r2SCAN+rVV10 gives a surface Ti atom (bonded to 4 O, and to O of the adsorbate; 1.5 Å below the adsorbate-free surface's top heavy atom) beside the adsorbed product of the step OH* + MeOH → OMe* + H2O on hydroxylated anatase TiO2(001), with 4.7 terminal OH per nm² (coverage 0.78 per nm²) (remark: the real surface's full reconstruction is left out; the product may have lower forms) a minimum bond distance r_min(Ti–O) of 1.77 angstrom, a length of the longest titanium–oxygen bond of 2.02 angstrom and a Ti–O(ads) bond length of 1.83 angstrom.